First-principles data

AuV3C2 in P6_3/mmc, No. 194; r2SCAN; V/N: 11 A^3/atom
Sn7BeLa14Ca6O42 in R3, No. 146; HSE06; computed band-gap energy: 5.6 eV
Nb13Yb6C18 in R-3m, No. 166; r2SCAN; net spin moment: 0.0 μB per atom
GaSe2 in P-1; r2SCAN+rVV10; shear modulus: 14 GPa; Young's modulus: 35 GPa
InPtSi4P3 in P1, No. 1; PBEsol; calculated density: 5.20 g/cm^3; energy above the lowest-energy combination of other phases: 128 meV per atom
Mo3LiB8 in C2/m, No. 12; r2SCAN; shear modulus: 188 GPa; Young's modulus: 458 GPa
MnCo4Ga3 in Pmmm; r2SCAN; V/N: 12 A^3/atom
La2N3H3 in C2/m, No. 12; r2SCAN; V/N: 15 A^3/atom
Mg3MnB8F32 in P2/m, No. 10; r2SCAN+rVV10; formation energy: -3.2 eV atom⁻¹
Mo4BiBa5O8F21 in P1, No. 1; r2SCAN; net spin moment: 0.0 μB per atom
W3VLiS8 in P6_3/mmc, No. 194; r2SCAN; bulk modulus B: 53 GPa
Cu2SiSe3 in Cmc2_1, No. 36; HSE06; computed lowest direct bandgap: 1.80 eV; computed energy gap including spin-orbit interaction: 1.73 eV